First-principles data

PBE0-D3(BJ)//ωB97X-D3(BJ) run on the gas-phase dissociation TiF4(py) → TiF3(py) + F, py: pyridine (remark: not checked against measurements) finished: ΔE_diss(0 K) = 5.19 eV
r²SCAN + T-matrix and Boltzmann transport run on wurtzite ZnO in P63mc, vacancy on O's site, charge +2, no free-carrier scattering, 1e20 defects/cm³ (remark: this method missed its lab check on dopants that give free carriers; the defect's scattering is probably a little low; a lower structure may have been missed; this charge state may not be the stable one) finished: avg. phonon-defect relaxation rate 1/τ_def (f = 1.5 THz) = 9.8 ns⁻¹, avg. phonon-defect relaxation rate 1/τ_def (f = 2 THz) = 59 ns⁻¹, avg. phonon-defect relaxation rate 1/τ_def (f = 3 THz) = 92 ns⁻¹, avg. phonon-defect relaxation rate 1/τ_def (f = 4 THz) = 70 ns⁻¹